At the hybrid DFT (HSE06) level, the (110) surface of Mg2RhAu (P4/mmm) (9.1 Å film) (remark: doubtful: it includes the strain energy of another functional's geometry) shows a surface energy γ of 1.2 J m⁻².